Computed values

Q: What does r2SCAN give for an O atom (bonded to 1 In and 2 Ga at 1.86 to 2.17 Å) in InGaZnO4 in a low-density amorphous state at 5.24 g/cm³ (defect-free quenched configuration #6) (remark: such values missed their lab check; a learned potential made the glass)?
A: The NQCC C_Q for ¹⁷O is 4.68 MHz and the asymmetry parameter of the nuclear quadrupole interaction is 0.32.